At the HSE06 hybrid DFT level, S on Cd's site in CdBeS2 [Pna21] shows a (+/2+) defect level above the top of the valence band of 0.02 eV, a (+/2+) defect level below the bottom of the conduction band of 3.58 eV, a (0/+) defect level above the top of the valence band of 0.96 eV, a (0/+) defect level below the bottom of the conduction band of 2.64 eV, a (-/0) defect level above the top of the valence band of 1.89 eV and a (-/0) defect level below the bottom of the conduction band of 1.70 eV. At the r2SCAN with HSE06 band edges level, the Vac_Rh defect in HgRh2Se4 [Fd-3m, no. 227] (growth conditions most conducive to defect formation) shows a formation energy ΔEf with the Fermi level at the center of the bandgap of 2.28 eV. At the r2SCAN meta-GGA level, the (0001) surface of Ba3(PO4)2 [R-3m] (ending in Ba over 3 O) shows an average surface stress (fxx + fyy)/2 (positive in tension) of 0.2 N/m. At the r2SCAN+rVV10 level, a (010)-oriented ScSe2 surface [P-1, no. 2] (terminated by Se over Se and Sc) shows a work of cleavage of 22.7 meV/Å^2 and an average surface stress (fxx + fyy)/2 (positive in tension) of 0.1 N/m. At the r2SCAN meta-GGA level, the dilute limit of Cr doping in Al2CMo3 [P4132, no. 213] (remark: it replaces Mo; with a chemical potential of -0.2 eV for the replaced atom) shows an E_sol relative to the pure solute element of -0.07 eV. According to r2SCAN+rVV10, the (001) surface of C4H16Ga2MnN4S4 [C2/c] (ending in half a plane of S over 2 H, from the bulk band edges) has a CBM depth below vacuum of 2.95 eV. At the r2SCAN+U level, a random solid solution of BiFexAl1−xO3 (x = 0.125) [R3c, no. 161] shows an alloy mixing energy E_mix of 7.0 meV per atom, an interaction parameter Ω of 0.318 eV per shared site, a net spin moment ms of 0.00 μB per atom, a theoretical density of 8.44 g/cc and a departure of the cell volume from Vegard's law (positive if larger) of 0.2 %. According to r2SCAN with HSE06 band edges, the K_Ba defect in BBaFO3Zn [P-6, no. 174] (growth conditions most conducive to defect formation) (remark: further charges may be stable) has a defect formation energy at the valence band maximum (q = 0) of 1.58 eV and a defect formation energy at the valence band maximum (q = -1) of 2.78 eV.